At the optB88-vdW//rev-vdW-DF2 level, the reaction cyclo[C(CH3)(NCH3)N(CH3)Si]* → SiN(C(CH3)(NCH3))(CH3)* on Ni(111) (remark: not checked against measurements; a bond is so stretched that an adsorbate may be little more than its pieces) shows a reaction energy (each species adsorbed separately) of -0.58 eV.